{"formula": "Pt3Ge2", "sg": "Cmcm", "xc": "LAK", "remark": "not checked against measurements; the lattice has imaginary phonons at 295 K in one or more functionals", "ρ₀λ product along a (constant mean free path approximation) [×10⁻¹⁶ Ω m²]": 9.28, "ρ₀λ product along b (constant mean free path approximation) [×10⁻¹⁶ Ω m²]": 15.9, "ρ₀λ product along c (constant mean free path approximation) [×10⁻¹⁶ Ω m²]": 16.5, "direction-averaged ρ₀λ product (constant mean free path approximation) [×10⁻¹⁶ Ω m²]": 13.0}
{"formula": "LuCu2", "sg": "Imma", "xc": "TASK", "remark": "not checked against measurements", "ρ₀λ product along a (constant mean free path approximation) [×10⁻¹⁶ Ω m²]": 7.90, "ρ₀λ product along b (constant mean free path approximation) [×10⁻¹⁶ Ω m²]": 13.9, "ρ₀λ product along c (constant mean free path approximation) [×10⁻¹⁶ Ω m²]": 14.3, "direction-averaged ρ₀λ product (constant mean free path approximation) [×10⁻¹⁶ Ω m²]": 11.2}
{"formula": "OsSc₃C₄", "sg": "Immm, orthorhombic", "xc": "TASK", "remark": "not checked against measurements; the lattice has imaginary phonons at 295 K in one or more functionals", "ρ₀λ product along a (constant mean free path approximation) [×10⁻¹⁶ Ω m²]": 30.3, "ρ₀λ product along b (constant mean free path approximation) [×10⁻¹⁶ Ω m²]": 8.55, "ρ₀λ product along c (constant mean free path approximation) [×10⁻¹⁶ Ω m²]": 61.6, "direction-averaged ρ₀λ product (constant mean free path approximation) [×10⁻¹⁶ Ω m²]": 18.1}